Computed values

compound  space group  case  functional  remark  result  measured
PbMn<sub>2</sub>Cl<sub>6</sub>  P-31m  -  vdW-DF2  -  net magnetic moment 1.11 μB/atom  -
TaVTi2Se8  P-1  -  optB88-vdW  -  density of states within about 0.4 eV of the Fermi level 0.507 states/eV per atom; spin polarisation near the Fermi level 39.49 %; largest spin moment on one atom 1.566 μB  -
CoWAs<sub>2</sub>  P6<sub>3</sub>/mmc  -  hybrid DFT (HSE06)  -  bulk modulus 201 GPa  -
Li<sub>2</sub>TeCl<sub>6</sub>  P-31m  +4.5% [1-100] uniaxial strain, lateral dimensions fixed  SevenNet-l3i5+D3(BJ) (machine-learned potential)  -  energy relative to the unstrained cell 6.022 meV/atom; uniaxial stress, positive in tension 1.731 GPa  -
C<sub>14</sub>H<sub>8</sub>S<sub>2</sub>  P2<sub>1</sub>/c  -  HSE06+D3  -  mean electron effective mass 2.00 m_e  -
Ti<sub>3</sub>Al  P6<sub>3</sub>/mmc  under biaxial strain of -0.5% in the (11-20) plane  DFT (r2SCAN)  -  energy relative to the unstrained cell 0.560 meV/atom; mean in-plane stress, positive in tension -1.122 GPa  -
NiAs-type IrSn  -  under biaxial strain of -1.5% in the (11-20) plane  AM05  -  theoretical band gap 0.00 eV  -
Pt<sub>3</sub>ZrO  Pm-3m  -  DFT (LDA)  -  bulk modulus 211 GPa  -
Bi<sub>2</sub>CN<sub>2</sub>O<sub>2</sub>  P-3m1  -  mTASK  -  onset of strong absorption (10 per μm) 3.651 eV; reflectance at 589 nm 16.38 %; refractive index at 589 nm 2.359; extinction coefficient at 589 nm 0.000; refractive index at 193 nm 2.459; extinction coefficient at 193 nm 1.498  -
CoNiAlSi<sub>2</sub>  Cm  -  EV93  -  density of states within about 0.4 eV of the Fermi level 0.245 states/eV per atom  -
La<sub>2</sub>Rh<sub>2</sub>PdSi<sub>3</sub>  Amm2  -  EV93  -  density of states within about 0.2 eV of the Fermi level 0.467 states/eV per atom  -
CoNi3Au2Sn8  Pm  -  DFT (r2SCAN)  -  mean distance from the Ni site to its 8 nearest neighbours 2.654 Å  -
BP  P63/mmc  +1.5% biaxial strain in the (0001) plane, other dimensions held  GFN1-xTB (tight binding)  doubtful  mean electron effective mass 0.28 m_e  unstrained BP (zincblende, F-43m): electron mass 0.67 m_e (300 K)
ordered IrRh<sub>2</sub>Al<sub>1.5</sub>Ga<sub>1.5</sub>  Pmmm  +2.4% [100] uniaxial strain, lateral dimensions fixed  DFT (r2SCAN)  doubtful: the average over energy may be far from the value at the Fermi level itself, and can even change the other way  density of states within about 0.4 eV of the Fermi level 0.336 states/eV per atom  -
Ti2HfS4Se2  Cm  -  HSE06+D3(BJ)  -  theoretical band gap 0.69 eV  -
SbSeO  I4/mmm  -  SevenNet-l3i5 (machine-learned potential)  -  volume 19.6 Å³/atom  -